According to r²SCAN, L12 LuAl3 has an average volume per atom of 18.1 A^3/atom. According to r²SCAN, MgAgSn (F-43m, #216) has a crystallographic density Dx of 6.13 g cm⁻³, an energy above the convex hull of competing phases of -8 meV/atom, a cohesive energy per atom of 2.77 eV atom⁻¹ and a D(EF) of 0.34 per eV per atom. At the HSE06 level, Cs2WO3(SeO3) (Pnma, #62) shows a computed bandgap energy of 4.80 eV. According to vdW-DF3-opt2, SbTe3 (R-3m, #166) has an average volume per atom of 32.1 A^3/atom. According to Boltzmann equation in PET-MAD, on a structure that the potential relaxed and DFT didn't, CuAuAl2Te4 (I-4) (temperature: 300) has an average phonon linewidth-to-frequency ratio at room temperature from the Boltzmann transport equation with a machine-learned interatomic potential of 9.44 %. According to phonons at Γ and the response to a field (r2SCAN), ThCoSb (F-43m, #216) (temperature: 900, bands: hse06, carriers: holes, doping: 19) has a DC dielectric constant specified in the AMSET settings of 37.7 and an effective POP energy of 20 meV. At the r2SCAN+rVV10 level, Zr2TiS3Cl3 (Pmmn, #59) shows a bulk elastic modulus of 40 GPa. According to r2SCAN+rVV10, NaSbTeO6 (Pnn2, #34) has a computed bandgap energy of 2.39 eV.